{"compound": "ordered CdSe0.25S0.75 (100) surface", "space_group": "Pmn2_1", "method": "r2SCAN+rVV10", "γ_surf [J/m2]": 0.52}
{"compound": "Fe2Co2Ge", "space_group": "R-3m", "system": "(01-15) surface", "method": "r2SCAN meta-GGA", "γ_surf [J/m2]": 1.98}
{"compound": "ordered CdTe0.2Se0.8 (100) surface", "space_group": "Imm2", "method": "r2SCAN+rVV10", "γ_surf [J/m2]": 0.44}
{"compound": "MgCdSi2P4 (102) surface", "space_group": "I-4", "method": "r2SCAN+rVV10", "γ_surf [J/m2]": 1.01}